Computed values

monoclinic HfZrTiSiO8 (P2) by DFT (PBEsol) (remark: doubtful: the cell and its end members may not have kept one structure) => excess enthalpy over a mechanical mixture of P2 HfZrTi2O8 and P2 HfZrSi2O8 -4.056 meV per atom